DFT results

1. NH3 adsorbed on Ru/Si-terminated CsCl-type RuSi(110) precovered with 6.2 N per nm², 0.97 nm² cell: rev-vdW-DF2 (remark: the surface itself rearranges) shortest N-Si distance (adsorbate N, surface Si) 1.93 Å, longest N–H bond in the adsorbed species 1.05 Å